DFT results

compound, symmetry, system, functional, remark, result
MgZnGe3O8, Cm, "neutral Ge vacancy (V_Ge) (site 1 of 2), 26-atom simulation cell", GGA-PBEsol, -, total magnetization of the cell 4 μ_B; largest atomic spin magnetic moment 0.444 μ_B
Zr2TiS6, P-3m1, "N substituting for S (site 2 of 3), 1 in 24", r2SCAN+D3(BJ), doubtful, total magnetization of the cell 0.333 μ_B; largest atomic spin magnetic moment 0.052 μ_B
AuInCr4S8, F-43m, "neutral Au antisite on the Cr site (Au_Cr), 28-atom simulation cell", r2SCAN meta-GGA, "doubtful: the moment doesn't fit the electron count, so bands are partly filled on this k-mesh", total magnetization of the cell 19.12 μ_B; largest atomic spin magnetic moment 2.904 μ_B
CuAl3As2Se2, P-4m2, "S incorporated on the As sublattice (S_As), 1/8 substitution", r2SCAN meta-GGA, doubtful, total magnetization of the cell 0.411 μ_B; largest atomic spin magnetic moment 0.016 μ_B
Sc2V2O7, C2/m, "S incorporated on the O sublattice (S_O) (2-fold site), 14.3% S substitution", OFR2, -, total magnetization of the cell 2 μ_B; largest atomic spin magnetic moment 0.971 μ_B
ferroelectric lithium niobate, -, "Te incorporated on the Nb sublattice (Te_Nb), 25% Te substitution", HSE06 hybrid DFT, doubtful, total magnetization of the cell 1 μ_B
silicon diarsenide, -, "neutral As vacancy (V_As) (site 3 of 4) in a sheet, 48-atom simulation cell", r2SCAN+rVV10, -, total magnetization of the cell 1 μ_B; largest atomic spin magnetic moment 0.198 μ_B
delafossite YCuO2, R-3m, "Nb substituting for Cu, 14.3% Nb", r2SCAN meta-GGA, -, total magnetization of the cell 2 μ_B
SrTa4O11, P6322, "Y substituting for Ta (site 1 of 2), 1 in 8", r2SCAN+D3(BJ), -, total magnetization of the cell 2 μ_B; largest atomic spin magnetic moment 0.667 μ_B
yttrium sulfide, Pnma, "As incorporated on the S sublattice (As_S) (5-fold site), 4.17% As substitution", DFT-LDA, -, total magnetization of the cell 1 μ_B; largest atomic spin magnetic moment 0.241 μ_B
BaZnSe2, P4_2/m, "Sb incorporated on the Zn sublattice (Sb_Zn), 1/8 substitution", HLE16, -, total magnetization of the cell 0.981 μ_B; largest atomic spin magnetic moment 0.259 μ_B
Fe5Al8, I-43m, "Mo substituting for Al (12-fold site), 1 in 16", GGA-PBEsol, doubtful, total magnetization of the cell 14.7 μ_B
Ga3AlSe2S2, P3m1, "neutral Al vacancy (V_Al), 32-atom simulation cell", HISS, doubtful, total magnetization of the cell 1 μ_B
Ga3AlB4N8, P3m1, "Hg incorporated on the B sublattice (Hg_B) (site 1 of 4), 25% Hg substitution", PBEsol+SOC, "doubtful: the moment doesn't fit the electron count, so bands are partly filled on this k-mesh", total magnetization of the cell 0.779 μ_B; largest atomic spin magnetic moment 0.555 μ_B; largest orbital moment magnitude on any atom 0.009 μ_B
2H-molybdenum diselenide, -, "Sn incorporated on the Mo sublattice (Sn_Mo), 1/8 substitution", GGA-PBEsol, "doubtful: the moment doesn't fit the electron count, so bands are partly filled on this k-mesh", total magnetization of the cell 1.25 μ_B; largest atomic spin magnetic moment 0.328 μ_B
Cs2MnSe2, Ibam, "neutral interstitial Se (Se_i), 30-atom simulation cell", r2SCAN meta-GGA, not the ground state, total magnetization of the cell 30 μ_B; largest atomic spin magnetic moment 4.436 μ_B